Compound & Symmetry & Case & Method & Remark & Surface formation energy [J/m2] \\
\hline
SnC6P2H18Cl4 & P21/c & (001) surface & DFT-r2SCAN & - & 0.05 \\
antiperovskite Nd3TlN & - & (110) surface & DFT-r2SCAN & - & 1.16 \\
Cu4O3 & I41/amd & (101) surface & DFT-r2SCAN & may be polar & 0.93 \\
ZrAsTe & Immm & (011) surface & DFT-r2SCAN & - & 0.35 \\
spinel nickel germanate & - & (310) surface & r2SCAN+U+rVV10 & - & 2.21 \\
LaOsGe3 & I4mm & (001) surface & DFT-PBEsol & - & 1.36 \\
Pt3Al & Pm-3m & (111) surface & DFT-r2SCAN & - & 1.78 \\
ordered CdGeSb0.5As1.5 & C2 & (201) surface & r2SCAN+rVV10 & - & 0.66 \\
CuBC4N4 (copper(I) tetracyanoborate) & P-43m & (111) surface & DFT-r2SCAN & may be polar & 0.39 \\
AgGe2SbTe4 & Pm & (001) surface & DFT-r2SCAN & - & 0.24 \\
NaNdO2 & I41/amd & (001) surface & DFT-r2SCAN & - & 0.70 \\
LaNi4Si & Cmmm & (221) surface, treated as non-magnetic & DFT-r2SCAN & - & 1.72 \\
FeZrI6 & P-31c & (2-1-12) surface & r2SCAN+rVV10 & - & 0.27 \\
Cu16Cd7BeSi8S32 & Cm & (100) surface & DFT-r2SCAN & - & 0.25 \\
MgCd2S3 & Cmc21 & (100) surface & r2SCAN+rVV10 & - & 0.56 \\
MgPt3 & Pm-3m & (111) surface & DFT-PBEsol & - & 1.74 \\
YMg10Ag2 & Fmmm & (113) surface & DFT-r2SCAN & - & 0.94 \\
Y2AuSn & Amm2 & (001) surface & DFT-r2SCAN & - & 0.89 \\
Sc5Sn & Cmmm & (010) surface & DFT-r2SCAN & - & 1.10 \\
MgSc6S8 & P-1 & (11-1) surface & DFT-r2SCAN & - & 0.73 \\
Hf3Ag4Ga4 & Immm & (010) surface & DFT-r2SCAN & - & 1.22 \\
Cs2ZnBr4 (cesium tetrabromozincate) & Pnma & (011) surface & r2SCAN+rVV10 & - & 0.22 \\
eta-carbide Nb4Ni2C & - & (100) surface, treated as non-magnetic & DFT-r2SCAN & - & 2.96 \\
Ag8Ga7SbO16 & R-3m & (01-15) surface & DFT-r2SCAN & - & 0.56 \\